Computed values

Formula & Space group & Case & Functional & Remark & Result \\
\hline
Ge & R-3m & neutral H interstitial, under +2% of biaxial strain in the (111) plane, 32-atom cell & GGA-PBE & - & largest shift of a host atom 0.440 Å \\
rhombohedral MgZnO2(11-20) & R3m & 9.8 Å thin film & DFT-LDA & - & electron affinity 4.14 eV \\
trigonal InGa3Se3S & P3m1 & P_Se center (site 1 of 3), substitution level 1/12 & HSE06 hybrid DFT & doubtful & net spin moment of the cell 0.500 μB; largest spin moment on one atom 0.118 μB \\
orthorhombic TiZrGeSi3 & C222 & - & GGA-PBE & - & density of states within about 0.4 eV of the Fermi level 0.347 states/eV per atom \\
trigonal Hf2TaNbN4 & P3m1 & V_Nb× center, 32-atom cell, chemical potentials of the pure elements & GGA-PBE & - & formation energy 2.17 eV \\
trigonal MnCoS2(10-10) & P-3m1 & 5.7 Å thin film & GGA-PBE & - & magnetic moment 0.34 μB per atom \\
K2NaAlAs2 & Ibam & (010) surface, 22.7 Å film & CHGNet 0.3.0 (machine-learned potential) & - & surface energy -0.02 J/m² \\
hexagonal BeZrB(11-20) & P-6m2 & 8.5 Å thin film & DFT-LDA & doubtful: it includes the strain energy of another functional's geometry & surface energy 3.17 J/m² \\
HfZrSn2O8 & P-1 & - & optB88-vdW & - & hole mass (harmonic mean over directions) 1.754 m_e \\
Al2PSb & R3m & (11-20) surface, 8.2 Å film & GGA-PBEsol & - & ionization energy 5.16 eV \\
ZrBr & R-3m & sheet, 2 layers & rev-vdW-DF2 & doubtful & density of states within about 0.2 eV of the Fermi level 0.180 states/eV per atom \\
Ba2FeTaO6 & P4/mmm & - & GGA-PBE & - & density of states within about 0.4 eV of the Fermi level 0.245 states/eV per atom; spin polarisation near the Fermi level -37.72 %; largest spin moment on one atom 3.105 μB \\